According to r2SCAN meta-GGA, a (103)-oriented surface of Mo4FeB3 (molybdenum iron boride) (No. 140) has a surface energy per unit area of 3.35 J m-2.

According to r2SCAN meta-GGA, a (101)-oriented surface of Sc5Al2O2 (scandium aluminum oxide) (No. 74) has a surface energy per unit area of 1.18 J m-2.

At the r2SCAN+rVV10 level, a (130)-oriented surface of Pd5Te6 (palladium telluride) (No. 12) (remark: perhaps lowered by a distortion) shows a surface energy per unit area of 0.53 J m-2.

According to r2SCAN meta-GGA, the (101) surface of Zr3Sb (I-4) has a surface energy per unit area of 1.60 J m-2.

At the r2SCAN meta-GGA level, a (331)-oriented surface of Heusler LiNi2Ge (NSP calculation) shows a surface energy per unit area of 1.26 J m-2.

According to r2SCAN meta-GGA, a (010)-oriented surface of Cs2MgS2 (cesium magnesium sulfide) (No. 72) has a surface energy per unit area of 0.17 J m-2.

At the r2SCAN meta-GGA level, a (001)-oriented surface of Y3Mg2Os intermetallic (No. 65) shows a surface energy per unit area of 0.85 J m-2.

At the r2SCAN meta-GGA level, a (100)-oriented surface of ordered HgTe0.75S0.25 (No. 215) shows a surface energy per unit area of 0.11 J m-2.